Simulation summary

Task: estimate the r2SCAN result for ordered Rb0.5K0.5O (space group P-62m, hexagonal).
Answer: mass of O2 liberated in step 1 per unit mass of starting material 5.1 %

Q: What does r²SCAN+rVV10 give for alpha-WCl6?
A: The enthalpy of formation is -1.12 eV/atom.
As measured, it has a formation enthalpy of -602.5 kJ/mol (298 K).

Q: What does PBE give for LiBa2AlO4 (space group Cmc2_1, orthorhombic)?
A: The ρ is 5.02 g/cm^3 and the cohesive energy of the solid is 5.30 eV/atom.

Task: estimate the r2SCAN result for MoFe3Si6 (space group P-4c2).
Answer: largest site-resolved magnetic moment 1.38 Bohr magnetons, spontaneous magnetization 0.18 T, abs(P(EF)) 99 % and ferromagnetic stabilization energy relative to the lowest competing magnetic order 40.3 meV per magnetic atom

Q: What does r²SCAN+rVV10 give for Ba2CrSbO6 (space group Fm-3m, cubic)?
A: The atomic volume is 13.0 Å^3/atom.

Q: What does r2SCAN give for CeCo2Si2 (space group I4/mmm, tetragonal)?
A: The net spin moment is 0.08 μB/atom.

Task: estimate the r²SCAN+U result for FeGe2SbO8 (space group Pm).
Answer: net spin moment 0.00 μB/atom

Task: estimate the an independent-particle absorption spectrum (r²SCAN, shifted to HSE06's gap) result for K2NaAlH6 (space group Fm-3m) (gap: HSE06, wavelength: 589, thickness: 500).
Answer: theoretical energy of the absorption threshold above the fundamental gap 1.71 eV, polarization anisotropy of the absorption onset 0.00 eV, absorption coefficient at 589 nm 0.00 per μm, theoretical maximum solar cell efficiency for a film 500 nm thick 0.0 %, real refractive index (589 nm) 1.77 and optical anisotropy Δn (589 nm) 0.000

Q: What does r2SCAN give for V3AlN (space group Pm-3m, cubic)?
A: The largest site-resolved magnetic moment is 0.79 Bohr magnetons, the spontaneous magnetization is 0.00 T, the abs(P(EF)) is 0.0 % and the ferromagnetic stabilization energy relative to the lowest competing magnetic order is -16 meV per magnetic atom.

Task: estimate the r²SCANh result for MnTiBr5 (space group C2/m, monoclinic).
Answer: energy gap at the r²SCANh level 2.20 eV and difference between the direct and fundamental band gaps (r2SCANh) 0.03 eV

Q: What does PBE give for Li3VS4 (space group P-43m, cubic)?
A: The ρ is 1.56 g/cm^3 and the cohesive energy of the solid is 3.94 eV/atom.

Task: estimate the r2SCAN result for NbCoBe4 (space group Cmmm, orthorhombic).
Answer: enthalpy of formation -0.19 eV/atom

Task: estimate the r2SCAN result for MnFeSb2 (space group P-3m1, trigonal) (remark: the magnetic order is undecided).
Answer: largest site-resolved magnetic moment 3.87 Bohr magnetons, spontaneous magnetization 0.92 T, abs(P(EF)) 61 % and ferromagnetic stabilization energy relative to the lowest competing magnetic order 3 meV per magnetic atom

Q: What does PBE give for BaZnSb2 (space group I4/mmm, tetragonal)?
A: The ρ is 6.05 g/cm^3, the energy above the convex hull of competing phases is 6 meV atom⁻¹, the cohesive energy of the solid is 2.71 eV/atom and the DOS at EF is 0.18 per eV per atom.
Experimentally, BaZnSb2 (I4/mmm) has a density of 6.12 g/cm³ (SrZnBi2 type, single crystal, X-ray density, X-ray diffraction).

Task: estimate the a learned potential, in random cells that it relaxed and DFT didn't result for PtGaAl (space group F-43m, cubic) (pair: Al Ga).
Answer: chemical ordering energy predicted by a machine learning interatomic potential -1 meV atom⁻¹

Task: estimate the r²SCAN+rVV10 result for KHgBi (space group P-6m2, hexagonal).
Answer: ρ 6.75 g/cm^3, energy above the convex hull of competing phases 26 meV atom⁻¹, cohesive energy of the solid 1.74 eV/atom and DOS at EF 0.066 per eV per atom